Crystal & Symmetry & System & Theory & Remark & Result \\
\hline
single Sb atom on unsupported 1H-phase WSe2 monolayer with one substitutional O at an upper-face Se site & - & adsorbed from above & r2SCAN+rVV10 & - & net Bader charge of Sb 0.10 e; Hirshfeld atomic spin moment, Sb 2.62 Bohr magnetons; net spin moment 3 Bohr magnetons; shortest Sb–O interatomic distance 3.07 Å \\
single Sb atom on unsupported 1H-phase MoSe2 monolayer with one substitutional O at an upper-face Se site & - & adatom binding site reached from the lower side & r2SCAN+rVV10 & - & net Bader charge of Sb 0.08 e; Hirshfeld atomic spin moment, Sb 2.60 Bohr magnetons; net spin moment 3 Bohr magnetons; shortest Sb–Se interatomic distance 3.52 Å \\
an extra Sb atom in amorphous Si2N2O & - & charge 0, mean over cells' lowest sites & r2SCAN & a learned potential made the glass; the guest binds to a flaw of the glass in some cells & net Bader charge of Sb 0.55 e; net spin moment 1 Bohr magnetons \\
one Sb atom on free-standing graphene with a divacancy whose 4 rim atoms are each terminated by one H & - & at its final position after adsorption & r2SCAN+rVV10 & - & net Bader charge of Sb 0.39 e; Hirshfeld atomic spin moment, Sb 0.98 Bohr magnetons; net spin moment 1 Bohr magnetons; shortest Sb–C interatomic distance 2.29 Å \\
single Sb atom on bicrystalline freestanding monolayer h-BN, 21.8° tilt boundary, 5-7 ring structure with N-N bonds & - & adatom binding site reached from the lower side & r2SCAN+rVV10 & - & net Bader charge of Sb 1.13 e; Hirshfeld atomic spin moment, Sb 0.80 Bohr magnetons; net spin moment 1 Bohr magnetons; shortest Sb–N interatomic distance 2.02 Å \\
GaAs & F-43m, #216 & Sb_As at the (111) intrinsic stacking fault, in the q = 0 charge state & r2SCAN (VASP) & - & net atomic charge of Sb from Bader analysis, site nearest the fault plane -0.4 e; minimum Sb–Ga separation for the site nearest the fault plane 2.592 Å; Sb off-site displacement (site nearest the fault plane) 0.01 Å; Bader charge on Sb in the bulk-like region far from the fault -0.4 e; minimum Sb–Ga distance far from the fault plane 2.588 Å; off-center displacement of Sb far from the fault 0.00 Å \\
added Sb atom in a-SiCN:H (H content 39 at.%) & - & defect charge -1, energetically preferred site of each cell, arithmetic mean over cells & r2SCAN & the glass is a bond-switching model & net Bader charge of Sb -0.04 e; net spin moment 0 Bohr magnetons \\
single Sb atom on free-standing ML 1H-WS2 with an in-plane S divacancy, both vacancies in the top face at adjacent sites & - & adatom binding site reached from the lower side & r2SCAN+rVV10 & - & net Bader charge of Sb 0.34 e; Hirshfeld atomic spin moment, Sb 1.25 Bohr magnetons; net spin moment 1 Bohr magnetons; shortest Sb–S interatomic distance 2.43 Å \\